DFT results

crystal & space group & theory & calculated electronic band gap [eV] \\
\hline
AcCoIO$_6$ & P312, trigonal & r2SCAN & 1.27 \\